Calculations on In6PAs5 (space group C222) with GFN1-xTB (tight binding) yield an elastic-constant Debye temperature TD of 184.4 K. Calculations on cubic perovskite CsZnF3 with PBEsol yield an elastic-constant Debye temperature TD of 337.9 K. Calculations on BAl3P3As (space group P3m1) with HSE06 yield an elastic-constant Debye temperature TD of 537.0 K. With r²SCAN, we obtain for Mg3CrO6 (space group R3) an elastic-constant Debye temperature TD of 629.3 K. With r²SCAN, we obtain for Zn7CuO8 (space group P4/mmm) an elastic-constant Debye temperature TD of 497.4 K. With SevenNet-0 (machine-learned potential), we obtain for FeAlGe (space group I4mm) an elastic-constant Debye temperature TD of 377.6 K. With r²SCAN, we obtain for La4Ga3FeO12 (space group P-1) an elastic-constant Debye temperature TD of 511.8 K. With r²SCAN, we obtain for Ca4PS2Cl (space group I4/mmm) an elastic-constant Debye temperature TD of 438.1 K. Calculations on Ba4AsTe2I (space group I4/mmm) (keeping the Ba4SbTe2I lattice) with r²SCAN yield an elastic-constant Debye temperature TD of 168.9 K. With LDA, we obtain for LiSbSe2 (space group R-3m) an elastic-constant Debye temperature TD of 279.6 K. With PBEsol, we obtain for MgBeZn2Te4 (space group P3m1) an elastic-constant Debye temperature TD of 223.3 K. With PET-OMAD-S (machine-learned potential), we obtain for Ta4Mo3 (space group R3m) an elastic-constant Debye temperature TD of 267.0 K. Calculations on TiCo3 (space group Pm-3m) (on the lattice of ZrCo3) with r²SCAN (remark: doubtful) yield an elastic-constant Debye temperature TD of 364.3 K. Calculations on TiRu3 (space group I4/mmm) with r²SCAN yield an elastic-constant Debye temperature TD of 423.7 K. Calculations on La2S2HF (space group P-6m2) with PBEsol yield an elastic-constant Debye temperature TD of 385.7 K. In experiments on YB6 (Pm-3m), the Debye temperature is 922 K. With PBEsol, we obtain for YB6 (space group Pm-3m) an elastic-constant Debye temperature TD of 731.3 K.